Simulation summary

amorphous InGaZnO4 of low density (5.24 g/cm³), O atom (neighbours Zn at 1.90 Å (which has 4 O), In at 2.08 Å (4 O), Zn at 2.16 Å (4 O), In at 2.23 Å (5 O); 3.98 Å from the defect) at an O vacancy (charge +2; the missing O was bonded to 3 In and 1 Zn; nearest metals In at 2.4 Å, In at 2.6 Å, Zn at 2.8 Å, In at 3.2 Å and Zn at 3.3 Å)
functional: LAK ΔSCF on r²SCAN geometries
remark: not checked against measurements; a learned potential made the glass; includes a lasting rearrangement of the glass; without the cell's charged background, about 0.2 eV higher per unit of positive charge
O 1s BE shift vs. mean O BE of the defect-free film: -0.15 eV

monoclinic HfO2(010) between TiN(001) electrodes, O atom (bonded to 1 Hf at 1.93 Å, 1 Ti at 2.00 Å and 1 La at 2.18 Å; bonded to the added La; 1.9 Å into the monoclinic HfO2(010) from the electrode's outer plane) at La on Hf's site (2.8 Å into the monoclinic HfO2(010) from the electrode's outer plane) in a stack
functional: LAK ΔSCF on r²SCAN geometries
remark: atoms' shifts narrowly missed their lab check; one small model of the interface; the stack has a lower, rebuilt form
change in the same atom's O 1s binding energy on introducing the defect: -0.71 eV

interface model of monoclinic HfO2(001) on a-SiO2, O atom (bonded to 2 Hf at 1.93 to 1.96 Å with an angle of 121°; 5.2 Å from the defect's centre; 0.3 Å into the monoclinic HfO2 from the interface) at interstitial H (charge -1; 1.3 Å into the amorphous SiO2 from the interface) in a stack
functional: HSE06 ΔSCF
remark: atoms' shifts narrowly missed their lab check; one small model of the interface
change in the same atom's O 1s binding energy on introducing the defect: -0.19 eV

amorphous Al2O3 on amorphous SiO2, O atom (bonded to 1 Si at 1.61 Å and 1 Al at 1.74 Å with an angle of 132°; 5.3 Å from the defect's centre; 0.5 Å into the amorphous Al2O3 from the interface) at an O vacancy (charge 0; 0.6 Å into the amorphous Al2O3 from the interface) in a stack
functional: HSE06 ΔSCF
remark: atoms' shifts narrowly missed their lab check; one small model of the interface
change in the same atom's O 1s binding energy on introducing the defect: -0.01 eV

monoclinic hafnium oxide, V(O)-Si(Hf), charge -2, on the O site with 3 Hf at 2.04 to 2.14 Å, atom: O with 1 Si at 1.76 Å and 2 Hf at 2.05 to 2.17 Å, 1.8 Å from the defect
functional: r²SCAN ΔSCF
remark: such values missed their lab check
O 1s XPS chemical shift vs. the equivalent site in the defect-free crystal: -0.23 eV
O 1s binding energy minus its site-averaged value in the defect-free lattice: -0.47 eV
initial-state component of the oxygen 1s XPS chemical shift, referenced to the same crystallographic site in the defect-free host: -0.19 eV
ΔEB(O 1s) due to final-state effects (vs. the same site in the pristine host): -0.04 eV

clean α-Al2O3(0001) slab, O atom (in C3H5O2; bonded to C, and to Al of the surface) of reacted EtCOOH (split into C3H5O2 (on Al) and H (on O)), surface coverage 0.73 nm⁻²
functional: PBEsol ΔSCF on r²SCAN+rVV10 geometries
remark: not checked against measurements; other products may be lower
core-level O 1s binding-energy shift (relative to O bonded to C in gaseous EtCOOH): -0.59 eV

amorphous multicomponent oxide with In, Ga and Zn cations in a mole ratio of 1:3:6, O atom (of a hydroxyl; neighbours Zn at 1.98 Å (which has 5 O), Ga at 2.02 Å (5 O); H at 0.964 Å; 0.96 Å from the defect) at interstitial H (charge -1; as a hydroxyl; nearest metals Zn at 2.5 Å, Ga at 2.5 Å, In at 2.6 Å, Zn at 2.6 Å and Zn at 2.9 Å)
functional: LAK ΔSCF on r²SCAN geometries
remark: a learned potential made the glass; metals trap two of the electrons, and in HSE06 such forms are almost never as stable as charge +1; includes a lasting rearrangement of the glass; without the cell's charged background, about 0.2 eV higher per unit of positive charge
O 1s BE shift vs. mean O BE of the defect-free film: 0.66 eV

amorphous Ga2O3, O atom (neighbours Ga at 1.86 Å (which has 4 O), Ga at 1.88 Å (5 O), Ga at 2.00 Å (6 O); H at 2.19 Å; 2.19 Å from the defect) at an O vacancy holding two H (charge 0; as two H on metals; the missing O was bonded to 4 Ga; nearest metals Ga at 1.8 Å, Ga at 2.1 Å, Ga at 2.2 Å, Ga at 2.3 Å and Ga at 3.2 Å)
functional: r²SCAN ΔSCF
remark: not checked against measurements; a learned potential made the glass
O 1s BE shift vs. mean O BE of the defect-free film: -0.09 eV

amorphous Hf0.5Zr0.5O2 film on amorphous SiO2, O atom (bonded to 3 Zr at 2.03 to 2.12 Å; 5.6 Å into the amorphous Hf0.5Zr0.5O2 from the interface) in a stack
functional: r²SCAN ΔSCF on HSE06 geometries
remark: atoms' shifts narrowly missed their lab check; one small model of the interface
O 1s chemical shift from the average binding energy in the bulk-like region of the amorphous Hf0.5Zr0.5O2: -0.39 eV

amorphous In2O3, O atom (neighbours In at 2.02 Å (which has 5 O), In at 2.15 Å (6 O), In at 2.17 Å (5 O)), quenched structure 2, no defects
functional: LAK ΔSCF on r²SCAN geometries
remark: not checked against measurements; a learned potential made the glass
O 1s BE shift vs. mean O BE of the defect-free film: -0.09 eV

SiO2 on Si3N4, O atom (bonded to 2 Si at 1.62 Å with an angle of 124°; 5.5 Å into the amorphous SiO2 from the interface) in a stack
functional: r²SCAN ΔSCF on HSE06 geometries
remark: atoms' shifts narrowly missed their lab check; one small model of the interface
O 1s chemical shift from the average binding energy in the bulk-like region of the amorphous SiO2: 0.02 eV

clean (010) face of orthorhombic NiSi (Pnma, shortest axis b), O atom (bonded to Si and 2 Ni of the surface) of reacted O3 (split into O (on Si) and 2 × O (on Ni and Si)), surface coverage 0.89 nm⁻²
functional: r²SCAN ΔSCF on r²SCAN+rVV10 geometries
remark: not checked against measurements; the thin slab distorts; the surface is metastable, as it has a lower form; other products may be lower
ΔEB(O 1s) vs. O bonded to O in O3(g), Φ of the adsorbate-free surface added: -6.74 eV
initial-state contribution to the O 1s core-level shift relative to O bonded to O in gas-phase O3 (work function of the adsorbate-free surface added): -2.60 eV
final-state part of ΔBE(O 1s) vs. O bonded to O in O3(g) (work function Φ of the adsorbate-free surface added): -4.14 eV

La-doped HfO2/SiO2/Si(001), O atom (bonded to 2 Si at 1.61 to 1.69 Å with an angle of 134°; 3.5 Å from the defect's centre; 0.9 Å into the amorphous SiO2 from the Si/SiO2 interface at the channel's lower face) at a Si dangling bond (backed by three Si) (charge -1; 0.4 Å into the Si from the Si/SiO2 interface at the channel's lower face) in a stack
functional: PBEsol ΔSCF on HSE06 geometries
remark: atoms' shifts narrowly missed their lab check; one small model of the interface
O 1s core-level shift relative to the mean binding energy inside the defect-free amorphous SiO2 on the channel's upper face: -1.24 eV
initial-state part of the O 1s shift (relative to the mean line inside the amorphous SiO2 on the channel's upper face without the defect): -0.45 eV
final-state (screening) part of the O 1s shift (relative to the mean line inside the amorphous SiO2 on the channel's upper face without the defect): -0.79 eV

W(110)/a-SiO2/W(110) (+1.8 O/nm²), O atom (bonded to 1 Si at 1.67 Å and 1 W at 1.91 Å with an angle of 103°; 2.1 Å into the amorphous SiO2 from the electrode's outer plane) in a stack
functional: PBEsol ΔSCF on r²SCAN geometries
remark: atoms' shifts narrowly missed their lab check; one small model of the interface; the stack has a lower, rebuilt form; the shift's zero is unsure by a few tenths of an eV
O 1s core-electron binding energy shift (ΔCEBE), zeroed at the mean for amorphous SiO2 lying 3 to 5.5 Å from the metal: -2.36 eV
initial-state shift of the oxygen 1s binding energy from its average in the amorphous SiO2 at distances of 3 to 5.5 Å from the metal: -0.39 eV
total minus initial-state O 1s core-level shift (both relative to the mean line in amorphous SiO2 at 3 to 5.5 Å from the metal): -1.97 eV

TiN(111) with a complete O monolayer at the would-be N positions and 1/3 ML of H bound to O, O atom (bonded to Ru, and to Ti of the surface; one of 2 alike) of intact adsorbed RuO4, surface coverage 1.08 nm⁻²
functional: RPBE ΔSCF on r²SCAN+rVV10 geometries
remark: not checked against measurements; an idealized termination; partly dissociated, with a bond stretched by over 18%; a bond of the surface opens
O 1s CLS vs. Ru-bonded O in gas-phase RuO4 (WF of the adsorbate-free surface added): -5.85 eV

amorphous Al2O3 film on amorphous InGaZnO4, O atom (bonded to 1 Ga at 1.91 Å, 2 Zn at 2.02 to 2.27 Å and 1 In at 2.25 Å; 2.4 Å from the defect's centre; 5.1 Å into the amorphous InGaZnO4 from the interface) at an O vacancy (charge 0; 6.4 Å into the amorphous InGaZnO4 from the interface) in a stack
functional: r²SCAN ΔSCF on HSE06 geometries
remark: atoms' shifts narrowly missed their lab check; one small model of the interface
change in the same atom's O 1s binding energy on introducing the defect: 0.66 eV